[HSE06] NaKSe [F-43m]: density = 2.397 g/cm³, mean distance to the nearest neighbour = 3.166 Å, lattice constant a = 7.312 Å, mean distance from the K site to its 4 nearest neighbours = 3.166 Å
[HSE06] BeCd4STe4 [Imm2]: density = 5.501 g/cm³, mean distance to the nearest neighbour = 2.602 Å, lattice constant a = 4.354 Å, lattice constant b = 22.52 Å, lattice constant c = 6.164 Å, mean distance from Be to its nearest neighbour = 2.426 Å